First-principles data

HSE06 hybrid DFT run on Ba4SrCa3 (P4/mmm), neutral Sr-on-Ba antisite, 32-atom cell, from the pure elements (remark: doubtful: it includes the strain energy of another functional's geometry) finished: formation energy = 0.01 eV
MS0 run on CuAlSeS (Cc) finished: hole mass (harmonic mean over directions) = 0.648 m_e
DFT (PBEsol) run on Ga4ZrSc (Imm2) finished: bulk modulus = 106 GPa
DFT (PBEsol) run on Na2MnSnSe4 (I-4), Al substituting for Mn, 1 in 4 (remark: doubtful: the moment doesn't fit the electron count, so bands are partly filled on this k-mesh) finished: net spin moment of the cell = 4.25 μB, largest spin moment on one atom = 4.152 μB